DFT results

We ran WC on the (100) surface of RhPt2Zn in I4/mmm (7.7 Å film) (remark: doubtful: it includes the strain energy of another functional's geometry) and found that its surface energy γ is 2.25 J/m^2.
We ran DFT (LDA) on the (001) surface of Sc6Rh5Ge in Immm (13.7 Å film) (remark: doubtful: it includes the strain energy of another functional's geometry) and found that its surface energy γ is 1.91 J/m^2.
When a (001) slab of ScPd4As2 in P42/mnm (thickness t = 8.0 Å) is calculated with DFT (r2SCAN), the surface energy γ is 1.23 J/m^2.
When a (11-20) slab of PdNi2InSb in P3m1 (thickness t = 4.2 Å) is calculated with hybrid DFT (HSE06) (remark: doubtful: it includes the strain energy of another functional's geometry), the surface energy γ is 1.15 J/m^2.
When a (100) slab of ZnO in Pnma (thickness t = 14.2 Å) is calculated with MACE-MPA-0 (machine-learned potential), the surface energy γ is 0.65 J/m^2.
We ran hybrid DFT (HSE06) on a (010) slab of AgCu3Au4Sn4 in C2/m (thickness t = 6.5 Å) (remark: doubtful: it includes the strain energy of another functional's geometry) and found that its surface energy γ is 0.65 J/m^2.
When a (100) slab of TiPt4 in Imma (thickness t = 7.9 Å) is calculated with HISS (remark: doubtful: it includes the strain energy of another functional's geometry), the surface energy γ is 2.29 J/m^2.
When the (001) surface of RhGa4 in P-421c (6.5 Å film) is calculated with optB88-vdW (remark: doubtful: it includes the strain energy of another functional's geometry), the surface energy γ is 0.96 J/m^2.